Computed values

trigonal Nb10Pb7 (P-31m); hybrid DFT (HSE06) (remark: without LO-TO splitting); maximum zone-center phonon frequency (no LO-TO splitting) 241 cm-1
rhombohedral Ag2IrCl6 (R-3); rVV10 (remark: without LO-TO splitting); maximum zone-center phonon frequency (no LO-TO splitting) 309 cm-1
cubic PdCo4Ag (F-43m); EAM (force field) (remark: without LO-TO splitting); maximum zone-center phonon frequency (no LO-TO splitting) 412 cm-1
orthorhombic C6H13ClN2 (Cmc21), at p = 2 GPa; HSE06+D3(BJ) (remark: without LO-TO splitting); maximum zone-center phonon frequency (no LO-TO splitting) 3216 cm-1
rhombohedral Ca4HgSn2 (R-3m); PET-OMat-S (machine-learned potential) (remark: without LO-TO splitting); maximum zone-center phonon frequency (no LO-TO splitting) 168 cm-1
hexagonal YLiO2 (P63/mmc); MACE-MPA-0 (machine-learned potential) (remark: without LO-TO splitting); maximum zone-center phonon frequency (no LO-TO splitting) 859 cm-1
trigonal Cd2Hg4S5Se (P3m1); Stillinger-Weber (force field) (remark: without LO-TO splitting); maximum zone-center phonon frequency (no LO-TO splitting) 368 cm-1
orthorhombic Sc4Sb3Se (Pmm2); PET-OMat-S (machine-learned potential) (remark: without LO-TO splitting); maximum zone-center phonon frequency (no LO-TO splitting) 270 cm-1